Calculated properties

Q: What does r2SCAN give for the (1 1 1) cubic Laves phase NaPt2 surface?
A: The work function Φ is 3.38 eV.

Q: What does HSE06 give for Cs2HfO3 [Cmce, no. 64]?
A: The calculated E_gap is 4.77 eV.